HCl-treated Si(110) (starting termination of one H per top Si, uptake of 4.8 HCl per nm²), recoil ejection of Cl from the surface, Cl recoil perpendicular to and away from the surface, outermost site, 1 Cl–Si surface bond, cell area 1.25 nm², 0 K by r²SCAN => r(Cl–Si) of the bond to the substrate prior to the kick 2.06 angstrom, Bader effective charge of the struck chlorine atom before momentum transfer -0.75 e